Computed values

crystal, space group, system, theory, net spin magnetisation per cell [μ_B], largest atomic spin magnetic moment [μ_B]
Sr2PdO4, Pbam, "Cl substituting for O (next to 1 Pd), 1 in 16", r²SCAN+rVV10, 0.999, 0.497